First-principles data

orthorhombic ZrGeSiN₄ (Imma, No. 74) was studied in GGA-PBEsol, where its mean atomic volume equals 10.7 Å^3/atom.
SnGeO4 (Cmmm) was studied in GW (G₀W₀@HSE06), where its computed band gap E_g equals 3.67 eV.
monoclinic PdSiS₃ (C2/m, No. 12) was studied in r2SCAN+rVV10, where its E_form equals -0.69 eV atom⁻¹.
Within GGA-PBEsol, tetragonal HgBaPH (P4/nmm, No. 129) (remark: without LO-TO splitting) is found to have a maximum zone-center phonon frequency (no LO-TO splitting) of 789 cm^-1.
TaRuSb (F-43m) was studied in HSE, where its computed band gap E_g equals 1.32 eV.
Within r²SCAN, triclinic Tl₂SiSe₃ (P1̄, No. 2) (biaxial ε_∥ = -2.4%, (001) plane) is found to have a mean atomic volume of 29.1 Å^3/atom.
GaInNAs (Pmn21) was studied in WC, where its mean density of states in a window of roughly ±0.2 eV centred on E_F equals 0.026 states/eV per atom.
monoclinic As₂Se₃ (P2₁/c, No. 14) (-2% uniaxial deformation along [001]) was studied in r2SCAN+D3(BJ) (remark: without LO-TO splitting), where its maximum zone-center phonon frequency (no LO-TO splitting) equals 286 cm^-1.
Within GGA-PBEsol, trigonal Be₅MgS₂Te₄ (P3m1, No. 156) is found to have a minimum optical phonon frequency ω_min at the Γ point (imaginary modes negative) of 27.95 cm^-1.
cubic InNiPdTi (F4̄3m, No. 216) was studied in GGA-PBEsol, where its mean atomic volume equals 15.0 Å^3/atom.
Within GGA-PBEsol, rock-salt ScSe is found to have a mean density of states in a window of roughly ±0.2 eV centred on E_F of 0.593 states/eV per atom and an average band velocity magnitude at E_F of 6.675 10⁵ m/s.
Within GGA-PBEsol, monoclinic Cs₂SiS₃ (C2/m, No. 12) (under uniaxial strain of -2.25% in the [010] direction, other dimensions fixed) is found to have a minimum optical phonon frequency ω_min at the Γ point (imaginary modes negative) of 28.85 cm^-1, an average high-frequency dielectric constant of 3.692 and a static refractive index n(0) averaged over directions of 1.921.